First-principles data

crystal & space group & theory & remark & energy of mixing ΔE_mix (reference states: BaTe3 and BaS3, both in space group P-421m) [meV atom⁻¹] \\
\hline
Ba1 S1 Te2 & #113 & r2SCAN & doubtful: the cell and its end members may not have kept one structure & 127.6 \\